DFT results

Br6 Ce1 La1 [#38] / r²SCAN+rVV10 / EFG Vzz (La) -6.30 ×10²¹ V/m² / asymmetry parameter η of the La EFG tensor 0.52 / La quadrupolar coupling magnitude 31.4 MHz / highest La NQR frequency 6.53 MHz
YAgSnTe3 [P21/m] / r²SCAN+rVV10 / EFG Vzz (Ag) -1.18 ×10²¹ V/m² / asymmetry parameter η of the Ag EFG tensor 0.50 / EFG Vzz (Y) -1.49 ×10²¹ V/m² / asymmetry parameter η of the Y EFG tensor 0.78 / EFG Vzz (Sn) -5.40 ×10²¹ V/m² / asymmetry parameter η of the Sn EFG tensor 0.45
Be1 Cd1 Se2 [#26] / r2SCAN meta-GGA / EFG Vzz (Cd) -4.63 ×10²¹ V/m² / asymmetry parameter η of the Cd EFG tensor 0.44 / EFG Vzz (Be) -0.093 ×10²¹ V/m² / asymmetry parameter η of the Be EFG tensor 0.83 / Be quadrupolar coupling magnitude 0.119 MHz / highest Be NQR frequency 0.066 MHz
Br1 Eu2 H3 [#164] / r2SCAN meta-GGA / EFG Vzz (Eu) 8.73 ×10²¹ V/m² / asymmetry parameter η of the Eu EFG tensor 0.00 / Eu quadrupolar coupling magnitude 191 MHz / highest Eu NQR frequency 57.2 MHz / EFG Vzz (Br) 3.45 ×10²¹ V/m² / asymmetry parameter η of the Br EFG tensor 0.00
Al7 Ga12 Zn1 [#148] / r2SCAN meta-GGA / EFG Vzz (Zn) -2.58 ×10²¹ V/m² / asymmetry parameter η of the Zn EFG tensor 0.00 / Zn quadrupolar coupling magnitude 7.62 MHz / highest Zn NQR frequency 2.29 MHz
In1 La2 O1 Sr1 [#123] / r²SCAN+rVV10 / EFG Vzz (Sr) -2.87 ×10²¹ V/m² / asymmetry parameter η of the Sr EFG tensor 0.00 / Sr quadrupolar coupling magnitude 21.2 MHz / highest Sr NQR frequency 3.53 MHz / EFG Vzz (La) -10.4 ×10²¹ V/m² / asymmetry parameter η of the La EFG tensor 0.25
C13H10CuN2O6 [#2] / r²SCAN+rVV10 / EFG Vzz (Cu) -7.92 ×10²¹ V/m² / asymmetry parameter η of the Cu EFG tensor 0.05 / Cu quadrupolar coupling magnitude 42.1 MHz / highest Cu NQR frequency 21.1 MHz
Cl7 Co1 Cs3 [#14] / r²SCAN+U+rVV10 / EFG Vzz (Co) 12.5 ×10²¹ V/m² / asymmetry parameter η of the Co EFG tensor 0.14 / Co quadrupolar coupling magnitude 127 MHz / highest Co NQR frequency 27.1 MHz
Ag2 Al1 Cl6 [#15] / r²SCAN+rVV10 / EFG Vzz (Ag) 7.47 ×10²¹ V/m² / asymmetry parameter η of the Ag EFG tensor 0.34 / EFG Vzz (Al) -0.70 ×10²¹ V/m² / asymmetry parameter η of the Al EFG tensor 0.69 / Al quadrupolar coupling magnitude 2.49 MHz / highest Al NQR frequency 0.694 MHz
HfNbB2 [Amm2] / r2SCAN meta-GGA / EFG Vzz (Hf) -6.17 ×10²¹ V/m² / asymmetry parameter η of the Hf EFG tensor 0.64 / Hf quadrupolar coupling magnitude 503 MHz / highest Hf NQR frequency 103 MHz / EFG Vzz (Nb) -5.10 ×10²¹ V/m² / asymmetry parameter η of the Nb EFG tensor 0.18
Fe1 Pt6 Rh1 [#123] / r2SCAN meta-GGA / EFG Vzz (Fe) -1.22 ×10²¹ V/m² / asymmetry parameter η of the Fe EFG tensor 0.00 / EFG Vzz (Rh) 0.67 ×10²¹ V/m² / asymmetry parameter η of the Rh EFG tensor 0.00
SrSeO4 (strontium selenate) [#64] / r2SCAN meta-GGA / EFG Vzz (Sr) -2.55 ×10²¹ V/m² / asymmetry parameter η of the Sr EFG tensor 0.94 / Sr quadrupolar coupling magnitude 18.8 MHz / highest Sr NQR frequency 2.90 MHz / EFG Vzz (Se) -0.63 ×10²¹ V/m² / asymmetry parameter η of the Se EFG tensor 0.85
Co2 Hf1 Y2 [#71] / r2SCAN meta-GGA / EFG Vzz (Co) -1.83 ×10²¹ V/m² / asymmetry parameter η of the Co EFG tensor 0.98 / Co quadrupolar coupling magnitude 18.6 MHz / highest Co NQR frequency 3.57 MHz
KScIn2Cl6 [R-3] / r²SCAN+rVV10 / EFG Vzz (K) 1.88 ×10²¹ V/m² / asymmetry parameter η of the K EFG tensor 0.00 / K quadrupolar coupling magnitude 2.75 MHz / highest K NQR frequency 1.37 MHz / EFG Vzz (Sc) -0.28 ×10²¹ V/m² / asymmetry parameter η of the Sc EFG tensor 0.00
LaNi2Sn2 [I4/mmm] / r2SCAN meta-GGA / EFG Vzz (La) -2.40 ×10²¹ V/m² / asymmetry parameter η of the La EFG tensor 0.00 / La quadrupolar coupling magnitude 12.0 MHz / highest La NQR frequency 2.56 MHz / EFG Vzz (Ni) 0.16 ×10²¹ V/m² / asymmetry parameter η of the Ni EFG tensor 0.00
InGaN2 [Pmc21] / r2SCAN meta-GGA / EFG Vzz (In) -4.27 ×10²¹ V/m² / asymmetry parameter η of the In EFG tensor 0.79 / In quadrupolar coupling magnitude 79.6 MHz / highest In NQR frequency 12.6 MHz / EFG Vzz (Ga) -1.91 ×10²¹ V/m² / asymmetry parameter η of the Ga EFG tensor 0.83
F6 K1 Na1 Ru1 [#163] / r2SCAN meta-GGA / EFG Vzz (K) -0.86 ×10²¹ V/m² / asymmetry parameter η of the K EFG tensor 0.33 / K quadrupolar coupling magnitude 1.26 MHz / highest K NQR frequency 0.641 MHz / EFG Vzz (Na) 0.63 ×10²¹ V/m² / asymmetry parameter η of the Na EFG tensor 0.04
N3 V1 Zn2 [#36] / r2SCAN meta-GGA / EFG Vzz (Zn) 1.95 ×10²¹ V/m² / asymmetry parameter η of the Zn EFG tensor 0.57 / Zn quadrupolar coupling magnitude 5.74 MHz / highest Zn NQR frequency 1.63 MHz / EFG Vzz (V) -2.81 ×10²¹ V/m² / asymmetry parameter η of the V EFG tensor 0.10
C12H18Dy2N2NiO20 [#2] / r²SCAN+U+rVV10 / EFG Vzz (N) -8.08 ×10²¹ V/m² / asymmetry parameter η of the N EFG tensor 0.40 / N quadrupolar coupling magnitude 3.99 MHz / highest N NQR frequency 3.39 MHz / EFG Vzz (Ni) -4.64 ×10²¹ V/m² / asymmetry parameter η of the Ni EFG tensor 0.54
Li4 Se3 Zn1 [#9] / r2SCAN meta-GGA / EFG Vzz (Zn) 9.19 ×10²¹ V/m² / asymmetry parameter η of the Zn EFG tensor 0.18 / Zn quadrupolar coupling magnitude 27.1 MHz / highest Zn NQR frequency 8.08 MHz
Ag2 La1 [#74] / r2SCAN meta-GGA / EFG Vzz (La) 6.49 ×10²¹ V/m² / asymmetry parameter η of the La EFG tensor 0.38 / La quadrupolar coupling magnitude 32.3 MHz / highest La NQR frequency 6.83 MHz / EFG Vzz (Ag) 8.33 ×10²¹ V/m² / asymmetry parameter η of the Ag EFG tensor 0.07
Ac2 La1 P4 Th1 [#10] / r²SCAN+rVV10 / EFG Vzz (La) 1.96 ×10²¹ V/m² / asymmetry parameter η of the La EFG tensor 0.35 / La quadrupolar coupling magnitude 9.74 MHz / highest La NQR frequency 2.06 MHz / EFG Vzz (Th) 4.06 ×10²¹ V/m² / asymmetry parameter η of the Th EFG tensor 0.39
Se2 Te1 [#5] / r²SCAN+rVV10 / EFG Vzz (Te) -83.3 ×10²¹ V/m² / asymmetry parameter η of the Te EFG tensor 0.24 / EFG Vzz (Se) -44.9 ×10²¹ V/m² / asymmetry parameter η of the Se EFG tensor 0.50
Ba2 Ge1 Ir1 Pd1 [#129] / r2SCAN meta-GGA / EFG Vzz (Pd) 1.50 ×10²¹ V/m² / asymmetry parameter η of the Pd EFG tensor 0.00 / Pd quadrupolar coupling magnitude 24.0 MHz / highest Pd NQR frequency 7.19 MHz / EFG Vzz (Ge) -1.70 ×10²¹ V/m² / asymmetry parameter η of the Ge EFG tensor 0.00